DFT results

| Compound | Case | Method | Remark | Stable charge state at the a-InGaZn₄O₇ VBM [e] | Stable charge q with the Fermi energy at the amorphous InGaZn₄O₇ conduction-band edge [e] |
|---|---|---|---|---|---|
| O vacancy with added NH near the interface of amorphous HfO₂ on amorphous InGaZn₄O₇ | 0.2 Å into the a-HfO₂ from interface 1 | r²SCAN | one site in one model; shallow levels aren't counted; the passivant doesn't stay bonded at the defect; includes a wider rearrangement of the stack | 4 | 0.00 |